First-principles data

CHCNCH* → CHNC* + CH* on Ru(10-11) by optB88-vdW//rev-vdW-DF2 (remark: the same calculation in rev-vdW-DF2 missed its lab check) => reaction barrier measured from the adsorbed reactant 0.78 eV